Au1 Ba2 N1 [R3̄m] was studied in DFT-PBEsol, where its elastic constant C33 equals 81.67 GPa, its elastic constant C44 equals 25.95 GPa, its Poisson's ratio (Hill average) equals 0.309, its longitudinal speed of sound in a polycrystal equals 3.014 km/s, its transverse speed of sound in a polycrystal equals 1.584 km/s and its elastic Debye temperature equals 175.5 K. Within DFT-r2SCAN, BaSb [P-6m2] is found to have an elastic constant C33 of 51.64 GPa, an elastic constant C44 of 16.52 GPa, a Poisson's ratio (Hill average) of 0.273, a longitudinal speed of sound in a polycrystal of 3.180 km/s, a transverse speed of sound in a polycrystal of 1.777 km/s and an elastic Debye temperature of 167.2 K. Ti$_5$Zn [#123] was studied in DFT-PBEsol, where its elastic constant C33 equals 144.9 GPa, its elastic constant C44 equals 69.55 GPa, its Drude plasma energy (mean over directions) equals 4.026 eV, its Drude plasma energy (in the basal plane) equals 4.234 eV, its Drude plasma energy (along c) equals 3.574 eV and its resistivity times mean free path, ρλ (mean over directions) equals 8.792 10⁻¹⁶ Ω m². ZrSn2Se4Te2 [P3m1] was studied in rVV10, where its elastic constant C33 equals 34.99 GPa, its elastic constant C44 equals 6.44 GPa and its Poisson's ratio (Hill average) equals 0.320.